First-principles data

We ran r2SCAN meta-GGA on AgGaZn14 (Amm2, No. 38) and found that its ρ × λ (worst axis) is 12.6 ×10⁻¹⁶ Ω m².